First-principles data

Calculations on the reaction In-O + H2O → In-OH + H-O of one molecule with one In-O bond in InGaZnO4 in non-crystalline form (at one 2.13 Å bond picked for a low transition state, with the attacked In bonded to 5 O, and the leaving O to 1 Ga and 2 In at angles of 94° and 120° to the bond) with transition-state theory on r²SCAN+rVV10 (remark: not checked against measurements; a learned potential made the glass; other bonds change too; may be several orders of magnitude too high; the search is unsure in glasses with a metal; the attacked bond doesn't fully break; no tunnelling or back reaction) yield a decadic logarithm of the rate in s⁻¹, normalised per bond, with the dissolved molecules in equilibrium with 1 bar of gas at 25 °C of 1.0.
With DFT (r2SCAN), we obtain for v_Al in zincblende AlAs in F-43m (charge -3) (remark: such values missed their lab check, which had only other elements) an initial-state Al 2p core-level binding-energy shift relative to the perfect crystal, averaged over 12 atoms 3.9 Å from the defect center of -1.05 eV.
Calculations on AuAl in P2_1/m (stoichiometric crystal, cell with β = 92°) with PBEsol + transition-state theory with r²SCAN vibrations (remark: the same calculation in r2SCAN missed its lab check on diffusion in compounds; a lower path may exist) yield a Arrhenius activation energy at 300 °C of the net-transport (not tracer) diffusivity of whole formula units (across (100)) of 2.24 eV, a log10 of the net-transport (not tracer) diffusivity of whole formula units in cm²/s at 100 °C (across (100)) of -30.7, a log10 of the net-transport (not tracer) diffusivity of whole formula units in cm²/s at 300 °C (across (100)) of -20.2 and a log10 of the net-transport (not tracer) diffusivity of whole formula units in cm²/s at 400 °C (across (100)) of -17.2.
With rev-vdW-DF2//r²SCAN+rVV10, we obtain for the reaction Mo(MeCp)(CO)2(NO) → Mo(MeCp)(CO)2* + NO* (Mo(MeCp)(CO)2(NO) = dicarbonyl(methylcyclopentadienyl)(nitrosyl)molybdenum) on Mo(110) (clean surface) (1.12 nm² cell) (remark: r2SCAN+rVV10 missed its lab check on barriers; the adsorbed molecule has a nearly broken bond) an activation barrier from the adsorbed state of 1.71 eV.
Calculations on hydridodimethylaluminium adsorbed on amorphous Si3N4 surface with 4.3 NH2 nm⁻² and 4.3 NH nm⁻² (1.16 nm² cell, gas at 10 Pa) with transition-state theory on ωB97M-V//r²SCAN+rVV10 (remark: not checked against measurements; one patch of a glass that a learned potential made; the slab has a lower form) yield a log10 of the equilibrium fractional coverage by the intact molecule at 250 °C, ignoring reactions of 0.0.
With RPBE on rescaled r²SCAN geometries, we obtain for a free-standing 4.03 nm thick (111) film of Ag in Fm-3m (17 atomic layers, 300 K, current along [1-21]) (remark: not checked against measurements) a G_ball/W of 42.7 G₀/nm, a ballistic conductance per unit area of 0.801 ×10¹⁵ S/m², a Sharvin conductance per unit area relative to the bulk value of 0.966 and a fraction of bulk conductivity at the same constant scattering time of 0.950.
Calculations on a single gas-phase pair of neutral O and Hg atoms (lowest electronic state found, head-on collision, by centre-of-mass energy) with scalar-relativistic PBE0 (remark: not checked against measurements) yield a closest-approach distance at 1000 eV of 0.4981 Å and a closest-approach distance at 3000 eV of 0.336 Å.
With ωB97M-V/SMD//B3LYP-D4, we obtain for the aqueous silicon nitride etch step in which water breaks the Si-N bond of the model cluster Si(NH2)3-N(SiH3)2 with the help of ethylene diamine (3 further explicit waters, etchant at 1 mol/L, associative path) (remark: this method missed its lab check) an electronic energy ΔE of the product complex referenced to the free reactants of -59.9 kJ/mol.
With r²SCAN+rVV10, we obtain for the reaction SiH2Cl* → SiH2* + Cl* (decomposition of an adsorbed fragment; the group's Cl moves to a surface Si atom that is three or more bonds from its site, and its Si atom bonds to a surface Si atom that is two bonds from its site) at the two atoms of one dimer (Si-SiH2Cl and Si-Cl) on otherwise clean Si(001)-2×1 with one P atom in the nearest like top site not bonded to the site (2.36 nm² cell) (remark: this method missed its lab check on barriers; a state with two lone dangling bonds may have a lower, spin-polarized form) an activation energy from the start of the reaction path of 0.58 eV and an overall energy barrier (largest rise from any state to a later one) of 0.58 eV.
Calculations on wurtzite-type AlN with strontium substituted on 8.33% and hafnium on 8.33% of the cation sites (stress-free, one quasi-random Al40Sr4Hf4N48 cell, single domain) with DFT (LDA) (remark: not checked against measurements) yield an elastic stiffness coefficient c11 (Voigt notation) of 310 GPa, an elastic stiffness coefficient c12 (Voigt notation) of 138 GPa, an elastic stiffness coefficient c13 (Voigt notation) of 117 GPa, an elastic stiffness coefficient c33 (Voigt notation) of 285 GPa and an elastic stiffness coefficient c44 (Voigt notation) of 91 GPa.
Calculations on Mo(CO)6 adsorbed on a full inhibitor layer of (dimethylamino)trimethylsilane (bound by SiMe3(NMe2) + H* → SiC3H9* + C2H7N; 2.8 per nm²) on amorphous SiO2 surface bearing 4.1 OH groups per nm² (1.45 nm² cell) with transition-state theory on rev-vdW-DF2//r²SCAN+rVV10 (remark: not checked against measurements; one patch of a glass that a learned potential made; the slab has a lower form; with estimated vibrations) yield a 150 °C rate constant for desorption as the intact molecule, as log10(k/s⁻¹) of 12.3.
With r²SCAN-D4/SMD//B3LYP-D4 with no outer waters, we obtain for the aqueous conversion of [In(HCO3)(OH)(H2O)4]⁺ (octahedral, singlet, ligand bound by 1 O, protonated at O) to [In(CO3)(H2O)4]⁺ (octahedral, singlet, ligand bound by 2 O) (balanced by liquid water; ligand, in any protonation state: carbonate) (remark: not checked against measurements) a standard free energy change ΔG° at 25 °C of 21.4 kJ/mol.
With ωB97M-V//r²SCAN+rVV10, we obtain for AlMe2Cl adsorbed on fluorinated bixbyite In2O3(111), with 3.4 bridging F per nm² (coverage 0.56 per nm², intact) (remark: not checked against measurements; counts from the monomer, though the vapour can be largely dimers; at best metastable, as a reacted form is lower in r2SCAN+rVV10) an adsorbate binding energy Eb (more negative = stronger binding) of -2.45 eV.
Calculations on the reaction star-C4* → CCC* + C* on Al/Rh-terminated RhAl(110) (star-C4: three bare carbon atoms around a fourth) with optB88-vdW//rev-vdW-DF2 (remark: not checked against measurements) yield a reaction energy relative to isolated adsorbed species, without coadsorbate interactions of -0.65 eV.
With rev-vdW-DF2, we obtain for the reaction TiI2* → TiI* + I* on Si-terminated C54-TiSi2(111) a Ti-I bond length in the transition state (breaking bond) of 3.60 Å, an abs(ν_imag) at the TS, rigid slab of 39 cm^-1, a transition-state net Bader charge of the adsorbate of 0.32 e and an E_ZPE(TS) − E_ZPE(IS) of 0.00 eV.
Calculations on a supported Mo_3 cluster on bare GaN(10-10) (lowest heaped or upright form) with r²SCAN+rVV10 yield a shortest Mo-Mo bond length in the cluster of 2.17 Å, a d_min(N_surf) of 2.18 Å, a Bader charge transfer from the cluster to the support (positive when the cluster loses electrons) of 0.99 e, a Hirshfeld-partitioned net spin moment on the supported cluster of 0.1 Bohr magnetons and an E_adh (vs. isolated cluster at its as-adsorbed geometry, positive if bound) of 5.85 eV.
With BEEF-vdW on rescaled rev-vdW-DF2 geometries, we obtain for F in place of one N atom in the top plane of the N-terminated ε-TaN(10-11) surface (remark: the same calculation in rev-vdW-DF2 missed its lab check on pure metals; metastable, as the impurity lies lower away from the site) a substitution energy (F taken from gaseous HF minus ½ H2, N returned to gaseous NH3 minus 3/2 H2) of 0.65 eV and a solute segregation energy (zero at the corresponding site 4.8 Å deep, negative where this site is more stable) of -2.90 eV.
Calculations on the reaction AsH2* + H* → AsH* + H2(g) (elimination from an adsorbed fragment; the group's H leaves with the other site's H, and its As atom bonds to that site) at the two atoms of one dimer (Si-AsH2 and Si-H) on Si(001)-(2×1):H surface, apart from the reacting sites (2.36 nm² cell) with HSE06-D3(BJ)//r²SCAN+rVV10 with a CCSD(T) cluster correction (remark: not checked against measurements; a structure isn't fully relaxed) yield an activation energy of 2.61 eV and a reverse activation energy from the adsorbed products of 1.67 eV.
With CCSD(T)//PBE0-D3(BJ), we obtain for the gas-phase reaction RhCp(CO)2 → RhCp(CO) + CO (remark: not checked against measurements; a ground state's spin is unsure) a ΔH_rxn at 298 K of 226.8 kJ/mol.
Calculations on the reaction Al(acac)* + F* + Hacac(g) → Al(acac)2* + HF(g) at a top Al atom (originally bonded to 5 F) on amorphous AlF3 (a-AlF3) (1.39 nm² cell) with RPBE//r²SCAN+rVV10 (remark: not checked against measurements; crowded by its periodic images; one site of one small amorphous model) yield a reaction energy of the ligand's uptake of 0.63 eV.
Calculations on a divacancy on the sulfur sublattice within a single atomic plane of free-standing puckered GeS (monolayer) with r²SCAN+rVV10 (remark: the same atoms are lower as another defect; not checked against measurements) yield a binding energy (neutral defects, isolated defects minus complex) of 0.16 eV.
Calculations on an intermediate of the gas-phase reaction SiCl(CH3)3 + Si(NH2)(OSiH3)3 → Si(CH3)3(NH2) + SiCl(OSiH3)3 (singlet, whose only reacting bonds are the old Si-N and the new Si-N; second reactant: a molecular model of an amino group on oxide; surface modeled: silicon oxynitride) with PW6B95-D3(BJ)//ωB97X-D3(BJ) (remark: not checked against measurements) yield an enthalpy minus the summed enthalpies of the isolated reactants, all at 298 K of 15.1 kJ/mol.
Calculations on a single gas-phase pair of neutral Br and Rb atoms (lowest electronic state found, classical scattering by the repulsive part of the potential, by centre-of-mass energy) with scalar-relativistic ωB97M-V (remark: not checked against measurements) yield a momentum transfer cross-section σmt at a collision energy of 100 eV of 4.95 Å², a momentum transfer cross-section σmt at a collision energy of 300 eV of 2.91 Å², a momentum transfer cross-section σmt at a collision energy of 1000 eV of 1.50 Å² and a momentum transfer cross-section σmt at a collision energy of 3000 eV of 0.788 Å².
With r²SCAN ΔSCF on r²SCAN+rVV10 geometries, we obtain for an O atom (in OS; bonded to S, and to Ru of the surface) of reacted SOCl2 (split into OS (on Ru) and 2 × Cl (on Ru)) on bare Ru(0001) slab (coverage 0.99 per nm²) (remark: not checked against measurements; other products may be lower) an O 1s binding energy plus the adsorbate-free surface's work function minus the 1s binding energy of O bonded to S in gaseous SOCl2 of -4.33 eV, a ΔBE_initial(O 1s) vs. O bonded to S in SOCl2(g), with Φ of the adsorbate-free surface added of -0.67 eV and an electronic relaxation part of the work-function-corrected oxygen 1s XPS shift vs. O attached to S in SOCl2 vapour (Φ of the adsorbate-free surface added) of -3.66 eV.
Calculations on BCl3 adsorbate on the clean (111) surface of rhodium (coverage 1.01 per nm², intact) with r²SCAN+rVV10 (remark: at best metastable, as a reacted form is lower in r2SCAN+rVV10) yield a deformation energy of the surface of 0.22 eV, a molecular deformation energy on adsorption of 1.49 eV, an interaction energy (E_int) of the distorted fragments, adsorbate and surface of -3.46 eV, a non-local van der Waals contribution to the adsorption energy of -0.56 eV, a change in vibrational zero-point energy (ZPE) due to adsorption of -0.01 eV and a maximum harmonic frequency of the adsorbate of 612 cm^-1.
With r²SCAN+rVV10//rev-vdW-DF2, we obtain for bond scission in CH3NH2* yielding CH2NH2* + H* on Si-terminated TiSi(210) (axes chosen so that b < c < a) (remark: the same calculation in rev-vdW-DF2 missed its lab check) a reaction barrier measured from the adsorbed reactant of 1.33 eV and an energy of the activated complex relative to the reactant in the gas phase of -0.14 eV.
Calculations on one Sc atom on free-standing monolayer 1T-ZrS2 with one S vacancy in the upper face with rev-vdW-DF2 on r²SCAN+rVV10 geometries (remark: the same calculation in r2SCAN+rVV10 missed its lab check; may not be converged) yield a transition-state energy for penetration relative to the free atom of -3.05 eV and an energy of the penetration transition state referenced to the adatom on the pristine sheet of 1.87 eV.
With RPBE//rev-vdW-DF2, we obtain for the (201) surface of PdAl in P213 (outer planes as cut: Al/Al/Al/Al at depths of 0.0/0.3/0.7/1.0 Å) (remark: not checked against measurements) a γ_surf (at mid-range chemical potentials) of 1.59 J/m^2.
With scalar-relativistic r²SCAN, we obtain for a single gas-phase pair of neutral Rb and Re atoms (lowest electronic state found, the interaction energy over the bare nuclei's repulsion) (remark: not checked against measurements; lacks spin-orbit coupling, which matters here) an interatomic screening function at 1.8 Å separation of 0.000352, an interatomic screening function at 2 Å separation of 0.000191, an interatomic screening function at 2.2 Å separation of 0.000101, an interatomic screening function at 2.4 Å separation of 4.43e-05, an interatomic screening function at 2.6 Å separation of 6.6e-06 and an interatomic screening function at 2.8 Å separation of -1.79e-05.
Calculations on one H2O molecule in Al3O3N in non-crystalline form (at one cell's lowest site, centred 2.11 Å from the nearest atom of the undisturbed glass, closest contact H to O 1.58 Å) with PBE0-D3(BJ) on r²SCAN+rVV10 geometries (remark: not checked against measurements; a learned potential made the glass; for the intact gas, which may also react with the glass) yield a solution energy (relative to the free gas, negative if bound) of -0.20 eV.
With DFT (PBEsol), we obtain for Co substituting for Si at the coincidence interface of B20 CoSi(001) with Ti(0001) (one antisite atom per 1.15 nm², matched at 6:15 surface cells, rotated by 0°, Ti strained by 3.4% and -0.5%) (remark: the same calculation in r2SCAN missed its lab check; an idealized interface, with no sites tried inside the Ti; the partner has distorted; a lower structure may exist; the interface was relaxed in a higher electronic state; the conductor would break within itself first) an antisite-induced change in work of separation (Rice–Wang, per atom, antisite on the Ti fracture surface, negative if embrittling) of 1.52 eV.
Calculations on the step in which adsorbed AlH3 and adsorbed CoCl2 react to give adsorbed AlH3Cl and adsorbed CoCl on Al/Co-terminated CoAl(110) with RPBE//rev-vdW-DF2 (remark: the program warned about an electronic state; only an estimate, as no saddle converged; the top lies below the separated reactants or products) yield a ΔE‡ from the separately adsorbed reactants of -0.30 eV.